First-principles data

## SiC(010) surface (Amm2), 15.7 Å film
PBEsol+D3 results
work function Φ: 4.22 eV
measured: SiC (phase not stated): work function = 3.5 eV (apparent (Richardson) work function, thermionic emission)

## Hf3NbCN2 (Imm2), (010) surface, 11.3 Å film
r2SCAN results
work function Φ: 3.13 eV

## Ba₂LaO₃(001) surface (Immm), 11.5 Å film
r2SCAN results
work function Φ: 2.66 eV

## Ag₅Cu, thin (010)-oriented layer, about 8 Å thick ({11-20} on the underlying hexagonal axes), with Zn for the outermost Ag
PBEsol results
work function Φ: 4.25 eV

## Mg₃VRh₄(110) surface (P4/mmm), 6.5 Å film
LDA results
work function Φ: 4.41 eV

## IrPtNi2Al4 (I4mm), (100) surface, 4.1 Å film
PBEsol results
work function Φ: 4.94 eV

## Y₄PdZn₂Al(10-10) surface (R-3m), 7.2 Å film
r2SCAN+SOC results
work function Φ: 3.24 eV

## TaNbCN (P3m1), (11-20) surface, 7.4 Å film
r2SCAN results
work function Φ: 4.34 eV

## TaNbMoP₃(010) surface (Cm), 9.8 Å film
AM05 results
work function Φ: 3.98 eV

## MgTiTa(110) surface (P4/nmm), 9.2 Å film
HSEsol results
work function Φ: 4.16 eV

## Zr₄In₂N(101) surface (I4₁/amd), 8.7 Å film
PBEsol results
work function Φ: 3.41 eV

## Ta12Cr (R-3m), (10-11) surface, 4.6 Å film
HSE12 results
work function Φ: 4.05 eV

## CuPtSb (Cmce), (001) surface, 9.7 Å film
HISS results
work function Φ: 4.90 eV

## Au₅Ag₂(110) surface (C2/c), 9.3 Å film
HSE06 results
work function Φ: 4.88 eV

## YIr₂GaSi(100) surface (P4/nmm), 8.1 Å film
PBEsol results
work function Φ: 4.26 eV

## Au₅Zn₂(001) surface (C2/c), 11.0 Å film
r2SCAN results
work function Φ: 4.73 eV

## La2Pd2Ge (P4/mbm), (100) surface, 11.3 Å film
HSE06 results
remark: doubtful
work function Φ: 2.61 eV

## RuO2 (P42/mnm), (100) surface, 6.7 Å film
r2SCAN results
work function Φ: 5.78 eV
measured: RuO2 (P42/mnm): work function = 4.9 eV

## fluorite-type PtSn₂(110) surface (Fm-3m), 6.8 Å film
vdW-DF3-opt1 results
work function Φ: 4.59 eV

## Ta₈Pd(100) surface (I4/mmm), 14.4 Å film
PBEsol results
work function Φ: 4.08 eV

## ScTeSe₄ (C2/m), nanosheet, 1 layer
LDA results
work function Φ: 6.30 eV

## Ti2NbPt3 (Imma), (001) surface, 11.8 Å film
PBEsol results
work function Φ: 4.42 eV

## IrRh₃(110) surface (Pmmm), 10.9 Å film
HSEsol+SOC results
work function Φ: 5.31 eV

## Sr₂Ir₂Si(010) surface (C2/c), 9.2 Å film
v2-sregTM results
work function Φ: 2.95 eV

## Fe₂Pt₃(100) surface (Fdd2), 9.2 Å film
LDA results
work function Φ: 5.60 eV

## Hf₂AlC MAX phase(10-10) surface (P6₃/mmc), 14.0 Å film
r2SCAN results
work function Φ: 3.87 eV

## BiO₂(001) surface (C2/c), 9.3 Å film
r2SCAN results
work function Φ: 6.64 eV

## LaRhGa(10-10) surface (P-62m), 6.1 Å film
PBEsol results
work function Φ: 2.74 eV

## 4H-Ag(10-11) surface, 11.4 Å film
HSE06 results
work function Φ: 4.22 eV
measured: Ag (phase not stated): work function = 4.26 eV (polycrystal, not well substantiated, photoelectric)

## PtNiCu₂Al₆(010) surface (Cm), 6.2 Å film
LDA results
work function Φ: 4.69 eV

## Ba₂O(100) surface (P4/nmm), 7.6 Å film
HSE06 results
work function Φ: 2.07 eV

## Sc₃Pt₂Ga₃, thin (10-10)-oriented layer, about 12 Å thick (on the ordered crystal's own axes), with Ir for the outermost Pt
HSE06 results
work function Φ: 3.33 eV